Calculated properties

[r²SCAN] LiMnCuGe2 [P4/nmm]: net magnetization = 0.00 μ_B/atom
[r²SCAN] NiLi2H4 [I4/mmm]: net magnetization = 0.00 μ_B/atom
[r2SCAN+D4] Ta2Ti3S7 [P3m1] (remark: the magnetic order is undecided): net magnetization = 0.17 μ_B/atom
[r²SCAN] MoTa3C4 [R-3m]: net magnetization = 0.00 μ_B/atom
[r²SCAN] Li3YB2O6 [P2_1/c]: net magnetization = 0.00 μ_B/atom
[PBEsol] Rh3Cd2Sn [P-3m1]: net magnetization = 0.00 μ_B/atom
[r2SCAN+rVV10] LaReN2 [P4/mmm]: net magnetization = 0.00 μ_B/atom
[PBEsol] Li4H3F [P-6m2]: net magnetization = 0.00 μ_B/atom
[r²SCAN] LiTcB4 [Immm]: net magnetization = 0.00 μ_B/atom
[r2SCAN+rVV10] Tl3BiAu2Te4 [C2/m]: net magnetization = 0.00 μ_B/atom
[r²SCAN] Be3Pd4 [I4/mmm]: net magnetization = 0.00 μ_B/atom
[r2SCAN+rVV10] SnLi2GeS4 [Ama2]: net magnetization = 0.00 μ_B/atom
[r²SCAN] SnBi2O5 [Cmc2_1]: net magnetization = 0.00 μ_B/atom
[optB86b-vdW] SbTe3 [P-3m1]: net magnetization = 0.00 μ_B/atom
[r2SCAN+rVV10] KSH [R3m]: net magnetization = 0.00 μ_B/atom
[r²SCAN] AgRh2H2 [I4/mmm] (remark: the magnetic order is undecided): net magnetization = 0.21 μ_B/atom
[r2SCAN+rVV10] Tl2MgHfSe4 [C2/c]: net magnetization = 0.00 μ_B/atom
[r²SCAN] Pb6Y2Li [Fm-3m]: net magnetization = 0.00 μ_B/atom
[PBEsol] BePdSi [F-43m]: net magnetization = 0.00 μ_B/atom
[r2SCAN+rVV10] InTe [F-43m]: net magnetization = 0.00 μ_B/atom
[r²SCAN] PdCa2C3 [P-3m1]: net magnetization = 0.00 μ_B/atom
[r2SCAN+rVV10] In2NaTe4 [I422]: net magnetization = 0.00 μ_B/atom
[r2SCAN+rVV10] In3AgK2Se6 [C2/c]: net magnetization = 0.00 μ_B/atom
[r²SCAN] Al3ZnCa [I4mm]: net magnetization = 0.00 μ_B/atom
[r2SCAN+rVV10] TaO4Cl [C2/m]: net magnetization = 0.00 μ_B/atom
[r2SCAN+rVV10] GaAg3I4 [Pm-3m]: net magnetization = 0.00 μ_B/atom
[r²SCAN] ThSmN2Cl [P3m1] (remark: 4f moments left out): net magnetization = 0.00 μ_B/atom
[r²SCAN] ZnLi2Cl4 [I-42m]: net magnetization = 0.00 μ_B/atom
[r2SCAN+rVV10] MgTe [P63/mmc]: net magnetization = 0.00 μ_B/atom
[HSE06] MgSc2S4 [Imma]: net magnetization = 0.00 μ_B/atom
[r²SCAN] brenkite (Ca2CO3F2): net magnetization = 0.00 μ_B/atom
[r²SCAN] NaTbSiO4 [Pnma] (remark: 4f moments left out): net magnetization = 0.00 μ_B/atom